Simulation summary

r2SCAN meta-GGA run on Y₃AsTe₂ [P3̄m1], scandium at the yttrium position (Sc_Y) (next to 3 As and 3 Te), on 1 of 12 sublattice sites finished: DOS near E_F (about ±0.4 eV) = 0.491 states/eV per atom
HISS+SOC run on Sr₆RhSb₂, (101̄0) slab, ~8 Å thick, indexed on the ordered crystal's axes, outermost Sr replaced by Ba finished: theoretical energy gap = 0.00 eV
DFT-LDA run on AgPdZnSi2 [C2] finished: theoretical energy gap = 0.00 eV
WC run on VPt [P4/mmm], (110) surface, 5.7 Å film finished: DOS near E_F (about ±0.2 eV) = 1.123 states/eV per atom
r2SCAN meta-GGA run on Zr₂Ru₃PdSi₃(010) slab [Amm2], film 21.7 angstroms in thickness finished: avg. NN distance r_NN = 2.500 Å, distance between the top and bottom atomic planes of the slab = 20.37 Å, minimum distance between any two atoms = 2.341 Å
HISS run on MgCdZnTe₃, (010) slab, ~9 Å thick, indexed on the ordered crystal's axes, outermost Te replaced by Se finished: theoretical minimum direct band gap = 2.841 eV
DFT-LDA run on CuAlGe(110) slab [F4̄3m], film 8.1 angstroms in thickness (remark: doubtful: it includes the strain energy of another functional's geometry) finished: E_surf = 1.15 J m-2
HSE06 hybrid DFT run on IrPt₂Ni₃Al₆ [P4mm], neutral platinum monovacancy (V_Pt) (next to 8 Al, 1 Ni and 5 Pt), 48-atom simulation cell (remark: doubtful: a reported test of magnetic order or of stability may not show what is said of it) finished: DOS near E_F (about ±0.4 eV) = 0.269 states/eV per atom
HSE06 hybrid DFT run on ScCoH₃ [Cmcm] finished: DOS near E_F (about ±0.2 eV) = 0.097 states/eV per atom
mBEEF run on Mg₂Hg₂SeS₃ [Pm] finished: theoretical energy gap = 1.44 eV
HISS run on GdPdTl(101̄0) slab [P6̄2m], film 6.7 angstroms in thickness finished: theoretical energy gap = 0.00 eV
r2SCAN meta-GGA run on Ba₂Y₂O₅(010) slab [C2/m], film 8.5 angstroms in thickness finished: conduction band minimum below the vacuum level = 0.70 eV
r2SCAN meta-GGA run on PdCu5Zn6 [Cmmm], (010) surface, 17.2 Å film finished: avg. NN distance r_NN = 2.544 Å, distance between the top and bottom atomic planes of the slab = 15.46 Å, minimum distance between any two atoms = 2.488 Å
HSE06 hybrid DFT run on CoNiW2P4 [P-3m1], neutral W vacancy, 32-atom cell, from the pure elements (remark: doubtful: it includes the strain energy of another functional's geometry) finished: formation energy E_f = 2.82 eV
DFT (PBEsol) run on Tl₂GeF₆(112̄0) slab [P3̄m1], film 11.6 angstroms in thickness finished: VBM depth below vacuum = 7.74 eV
DFT (PBEsol) run on Cu₁₇In₂ [R3̄m], lead at the indium position (Pb_In), on 1 of 4 sublattice sites finished: energy of substitution = 0.48 eV
r2SCAN+SOC run on Rb₂PdP₂(100) slab [Cmcm], film 6.5 angstroms in thickness (remark: doubtful: it includes the strain energy of another functional's geometry) finished: E_surf = 0.24 J m-2
r2SCAN+D3(BJ) run on CdCN₂(101̄0) slab [R3̄m], film 5.1 angstroms in thickness finished: theoretical energy gap = 0.00 eV
PBEsol+D3(BJ) run on K2CdGeSe3S [Cm] finished: conduction-band effective mass = 0.51 mₑ
PET-OMat-S (machine-learned potential) run on Sr₂Rh₅Ge₄ [Fmmm], tin at the germanium position (Sn_Ge), on 1 of 12 sublattice sites finished: energy of substitution = 0.30 eV
DFT (PBEsol) run on CaHfIr [P4/nmm] finished: DOS near E_F (about ±0.2 eV) = 1.044 states/eV per atom, polycrystalline shear modulus in the Voigt-Reuss-Hill approximation = 19.58 GPa, E_VRH = 54.05 GPa, second-order elastic constant C11 = 121.9 GPa, second-order elastic constant C12 = 72.26 GPa, second-order elastic constant C13 = 57.59 GPa
r2SCAN meta-GGA run on VPdAu [I4mm], (100) surface, 11.0 Å film finished: E_surf = 1.69 J m-2
DFT-LDA run on wurtzite CuH(112̄0) slab, film 5.7 angstroms in thickness finished: theoretical energy gap = 0.78 eV
HSE06 hybrid DFT run on Fr₂ThI₆(101̄0) slab [P3̄m1], film 14.5 angstroms in thickness finished: VBM depth below vacuum = 6.26 eV